silver-doped ZrO2, monoclinic P21/c polymorph, 6.25% cation-site substitution, 4.69% of O sites vacant as compensation (unstressed, disorder represented by a single Zr30Ag2O61 quasirandom cell) was studied in r²SCAN+rVV10, where its effective coordination number of Ag equals 3.6, its mean bond length of Ag equals 2.266 Å, its effective coordination number of Zr equals 6.5, its mean bond length of Zr equals 2.132 Å, its effective coordination number of O equals 3.3 and its mean bond length of O equals 2.135 Å.